DFT results

When CsLiZrBr4Cl2 (space group C2) is calculated with r²SCAN, the volume is 36 Å³/atom.
We ran LAK on Ti3PbB (space group Pm-3m) (lattice parameters set to Ti3GaB values) and found that its density of states within about 0.2 eV of the Fermi level is 0.634 states/eV per atom and its largest spin moment on one atom is 0.000 μB.
We ran AM05 on Ti3NbAl2Ru6 (space group C2/m) (remark: doubtful: it includes the strain energy of another functional's geometry) and found that its energy of formation is -0.7 eV/atom.
When LiBiSSe (space group R3m) is calculated with PBEsol, the lowest optical phonon at the zone centre (negative if imaginary) is 80.26 cm⁻¹.
We ran PBEsol on SrCd2N2 (space group P-3m1) and found that its shear modulus (Hill average) is 54.22 GPa, its Young's modulus (Hill average) is 137.5 GPa, its elastic constant C11 is 177.3 GPa, its elastic constant C12 is 59.13 GPa, its elastic constant C13 is 69.75 GPa and its elastic constant C33 is 138.6 GPa.
We ran HISS on Cu2AsTe (space group P-6m2) and found that its density of states within about 0.2 eV of the Fermi level is 0.420 states/eV per atom and its mean Fermi velocity is 8.807 10⁵ m/s.
When CaRu2S5O (space group Cm) is calculated with MACE-MPA-0 (machine-learned potential) (remark: doubtful: it relaxed to a cell whose proportions differ from the given one's by over 8%), the volume is 18 Å³/atom.
When C40 VSi2 is calculated with r²SCAN, the phonon-limited resistivity at 300 K is 50 μΩ cm. When VSi2 (P6422) is measured, the resistivity is 66.5 μΩ cm (293 K).
We ran HSE06 on LaAuGa2Al4 (space group P4/mmm) and found that its volume is 19 Å³/atom.
When SrAlB2O6 (space group R-3) (on the lattice of SrInB2O6) is calculated with PBEsol (remark: without LO-TO splitting), the top optical phonon is 1204 cm-1.
We ran DD-r2SCANH on Ba2HFI2 (space group P-4m2) (on the lattice of Ba2HFBr2) and found that its calculated band gap is 5.2 eV.
When ordered Mg0.5Zn0.5Se (space group P3m1) is calculated with PBEsol, the lowest optical phonon at the zone centre (negative if imaginary) is 49.43 cm⁻¹, the mean electronic relative permittivity is 5.978, the mean lattice thermal conductivity at 300 K is 10.77 W/(m K), the lattice thermal conductivity across the c axis at 300 K is 11.33 W/(m K), the lattice thermal conductivity along the c axis at 300 K is 9.651 W/(m K) and the mean lattice thermal conductivity at 300 K with a single isotope of each element is 11.35 W/(m K).